crystal	case	theory	remark	¹⁷O C_Q [MHz]
InGaZnO4 in the amorphous state	O atom (bonded to 3 In; 2.85 Å from the defect) at an O vacancy holding two H (charge 0; as two H on metals; the missing O was bonded to 1 In, 1 Ga and 1 Zn; nearest metals Ga at 1.9 Å, Zn at 2.3 Å, In at 2.5 Å, Ga at 2.8 Å and Ga at 3.1 Å)	LAK on r2SCAN geometries	such values missed their lab check; a learned potential made the glass; includes a lasting rearrangement of the glass	3.61